Simulation summary

loss of one H atom from adsorbed CH3CH2I to the Ru(0001) surface, leaving CH2CH2I* and H*, at a CH3 precoverage of 5.9 per nm², A = 1.02 nm²
functional: RPBE//rev-vdW-DF2
remark: the saddle is mainly another motion than the bond's breaking; the clean surface's value is doubtful; further bonds break past the saddle; the top lies below the separated reactants or products
transition-state destabilization relative to the clean surface, both energies referenced to the gas (positive = less stable): 0.60 eV

the reaction Mo(CO)2* → Mo(CO)* + CO* on Mo(321) precovered with 10.8 N per nm², 1.11 nm² cell
functional: rev-vdW-DF2
remark: this method missed its lab check on clean surfaces' barriers; the layer has a lower arrangement that the search missed; the surface itself rearranges; the layer rearranges into a higher form than its reference, and a lower one may exist; the search may have missed a lower arrangement of the layer; only an estimate, as no saddle converged
transition-state destabilization relative to the clean surface, both energies referenced to the gas (positive = less stable): 1.36 eV

elementary step Rh(CH2CHCH2)3* → Rh(CH2CHCH2)2* + CH2CHCH2* on Rh(111) at an H precoverage of 12.7 nm⁻², A = 1.57 nm²
functional: rev-vdW-DF2
remark: this method missed its lab check on clean surfaces' barriers; the clean surface was searched harder than the layer; DFT didn't follow the whole path; the clean surface's value is doubtful
transition-state destabilization relative to the clean surface, both energies referenced to the gas (positive = less stable): -0.02 eV

reaction Ir(EtCp)(chd)* → Ir(cyclo[CH2CHCHCHCHCH])(EtCp)* + H* on Ir(111) precovered with 7.4 O per nm², 1.61 nm² cell, chd: 1,3-cyclohexadiene
functional: optB88-vdW//rev-vdW-DF2
remark: the same calculation in rev-vdW-DF2 missed its lab check on clean surfaces' barriers; it binds differently on the clean surface
transition-state destabilization relative to the clean surface, both energies referenced to the gas (positive = less stable): 0.00 eV